With PBE disordered spins, mean field, we obtain for MnNiBe₂ in No. 225 (transition: Curie) a mean-field Curie temperature from disordered spins of 977 K.

With PBE disordered spins, mean field, we obtain for Rh₂MnSi in No. 225 (transition: Curie) a mean-field Curie temperature from disordered spins of 525 K.

With r2SCAN+U disordered spins, we obtain for CoNbI₆ in No. 7 (transition: Curie) a mean-field Curie temperature from disordered spins of 146 K.

Calculations on Ca₂ReTcO₆ in No. 14 (transition: Curie) with r2SCAN disordered spins yield a mean-field Curie temperature from disordered spins of 1098 K.

Calculations on Li₂Fe₃O₅ in No. 1 (transition: Curie) with r2SCAN disordered spins, mean field yield a mean-field Curie temperature from disordered spins of 73 K.

Calculations on cubic LaMn₇O₁₂ (transition: Curie) with r2SCAN disordered spins, mean field yield a mean-field Curie temperature from disordered spins of 653 K.

Calculations on Fe3Co2 in R-3m (transition: Curie) with PBE disordered spins, mean field yield a mean-field Curie temperature from disordered spins of 1850 K.

With PBE disordered spins, mean field, we obtain for Heusler Co₂FeGa (transition: Curie) a mean-field Curie temperature from disordered spins of 1225 K.

With r2SCAN disordered spins, mean field, we obtain for Ba₃Fe₄CrO₁₂ in No. 5 (transition: Curie) a mean-field Curie temperature from disordered spins of 1739 K.

With r2SCAN disordered spins, mean field, we obtain for Ba₃Fe₄MoO₁₂ in No. 5 (transition: Curie) a mean-field Curie temperature from disordered spins of 1727 K.